Simulation summary

Compound	Symmetry	System	Theory	Remark	Result	lab value
Ge2SnN4	R3m	-	DFT (PBE)	-	mean atomic volume 11.4 A^3/atom	-
WS2	-	sheet	PW91	-	ionisation energy 5.74 eV	-
ordered GeS0.2Te0.8	Cm	(010)-oriented surface, 8.3-Å-thick slab	HSE06@PBE	-	electron affinity 3.81 eV	-
rock-salt tantalum carbide	-	-	DFT (LDA)	-	calculated bandgap energy 0.00 eV	-
Al4AsP3	Pm	-	DFT (PBE)	doubtful	electron effective mass 0.19 mₑ	-
MoReS4	Pm	-	PBE+D3(BJ)	-	unit-cell edge length a 5.464 angstrom; cell length b 3.114 angstrom; c lattice constant 6.271 angstrom; density 6.672 g/cm³; mean distance to the closest neighbouring atom 2.386 angstrom; ∠(a, c) of the conventional cell 106.8 deg	-
β-cristobalite silica	I-42d	(110)-oriented surface, 5.3-Å-thick slab	DFT (r2SCAN)	-	calculated bandgap energy 4.88 eV	bulk SiO2 (amorphous, fused silica): band gap 9.0 eV (298 K)
Cd2SSe	P3m1	neutral Se vacancy (site 3 of 3), 36-atom cell, from the pure elements	MACE-MPA-0 (machine-learned potential)	-	E_form 2.77 eV	-
HfZrSi2O8	I-4m2	-	DFT (PBE)	-	electron effective mass 2.03 mₑ	-
CaCd2As2	P-3m1	(11-20)-oriented surface, 8.7-Å-thick slab	DFT (PBE)	-	ionisation energy 4.20 eV	-
ordered Ta0.5Nb0.5B	Amm2	-	SevenNet-l3i5 (machine-learned potential)	-	lowest ω_opt(Γ) (< 0 if imaginary) 168.3 1/cm	-
Cu2InAlO4	P-3m1	-	DFT (LDA)	doubtful: it includes the strain energy of another functional's geometry	E_form -1.70 eV per atom	-
K2ReICl5	I4mm	-	DFT (r2SCAN)	doubtful: it includes the strain energy of another functional's geometry	formation energy referenced to the Fm-3m phases of K2ReI6 and K2ReCl6 21.84 meV/atom	-
HfZrO4	P-4m2	neutral O vacancy (next to 2 Zr), 24-atom cell, from the pure elements	DFT (PBEsol)	-	E_form 6.06 eV	-
ordered Hf0.5Zr0.5Au2	C2/m	(100)-oriented surface, 8.7-Å-thick slab	DFT (PBEsol)	-	specific surface energy 1.77 J/m²	-
Fe3CuCo4Mn4Ni4	I4mm	-	DFT (PBE)	-	mean atomic volume 11.8 A^3/atom	-
CdSnPSb	R3m	Se substituting for P, 1 in 7	DFT (PBE)	doubtful	substitutional energy -0.93 eV	-
TaNbWC3	I4mm	-	DFT (LDA)	-	mean density of states in a window of roughly ±0.4 eV centred on E_F 0.367 states/eV per atom	-
HfScN2	P4/mmm	-	DFT (PBE)	-	density 9.033 g/cm³; mean distance to the closest neighbouring atom 2.256 angstrom; average distance from Hf to its 6 nearest neighbors 2.261 angstrom; average distance from Sc to its 6 nearest neighbors 2.261 angstrom	-
alpha-diplatinum silicide	-	(101)-oriented surface, 9.8-Å-thick slab	DFT (PBE)	-	electron work function 5.09 eV	Pt2Si (I4/mmm): work function 5.6 eV
Si2CGe	R3m	carbon-site boron (site 2 of 2), substituted fraction x = 1/8	DFT (PBE)	-	mean density of states in a window of roughly ±0.4 eV centred on E_F 0.176 states/eV per atom	-
SrIn2SbP	P6_3mc	(11-20)-oriented surface, 6.6-Å-thick slab	DFT (PBE)	-	calculated bandgap energy 0.00 eV	-
CaMg3F8	Pm-3m	-	DFT (PBEsol)	-	mean electronic dielectric constant ε_∞ 2.228; mean long-wavelength refractive index 1.492; refractive index difference n_e − n_o 0.000	-
ordered W0.5Mo0.5Si2	Cmmm	-	DFT (PBEsol)	-	bulk modulus B_0 226 GPa	-
Cd3PbSe4	Pm-3m	-	PET-OMAD-S (machine-learned potential)	-	G_Hill 27.69 GPa; Hill Young's modulus E_H 72.58 GPa; maximum phonon frequency at Γ (simulation cell) 150.7 1/cm; ν_VRH 0.311; polycrystalline longitudinal elastic wave velocity v_l 3.668 km/s; v_t (polycrystal) 1.922 km/s	-
ordered Hf0.5Zr0.5Al3	Cmcm	-	LAK	doubtful: it includes the strain energy of another functional's geometry	formation energy referenced to the I4/mmm phases of ZrAl3 and HfAl3 0.452 meV/atom	-
Li2FeNiO4	I-4m2	neutral nickel-site vacancy, calculated in a cell of 32 atoms	DFT (PBEsol)	-	average nearest-neighbor outward relaxation at the defect site 0.115 angstrom; maximum displacement of a host atom from its unrelaxed position 0.132 angstrom	-
Zn2SeTe	P3m1	(11-20) surface, 8.4 Å film	HSE06@PBE	-	calculated bandgap energy 2.62 eV	bulk ZnSe0.5Te0.5 (alloy, F-43m): band gap 2.3 eV
gamma-gallium selenide	R3m	selenium-site bromine (site 1 of 2), doped at 1 in 14, biaxially strained by +2% in the (0001) plane	PBE+D3(BJ)	-	substitutional energy 0.97 eV	-
CdHgZnTe3	Cm	(010)-oriented surface, 4.6-Å-thick slab	DFT (PBEsol)	-	ionisation energy 5.34 eV	-
Ti3SiO8	P-4m2	oxygen-site arsenic (next to 2 Ti), substituted fraction x = 1/16	DFT (PBEsol)	-	net magnetic moment of the simulation cell (spin only) 1 μ_B; highest spin moment of any atom 0.350 μ_B	-
PbSi11	P3m1	Al substituting for Si (site 5 of 11), 1 in 44	DFT (PBEsol)	-	mean density of states in a window of roughly ±0.4 eV centred on E_F 0.096 states/eV per atom	-